Computed values

[rev-vdW-DF2] AlI3* on Al3Ti(110) (Al-terminated) with 6.4 I per nm² pre-adsorbed, lateral cell area: 1.4 nm² (remark: the layer rearranges into a higher form than its reference, and a lower one may exist; an adsorbed state may be short-lived; it may split as it lands; the layer has a lower arrangement that the search missed): shortest Al–Ti bond length between adsorbate and surface = 2.86 Å, shortest aluminum-aluminum bond from adsorbate to surface = 2.95 Å, shortest I–Al bond length between adsorbate and surface = 2.75 Å, longest Al–I bond in the adsorbed species = 2.79 Å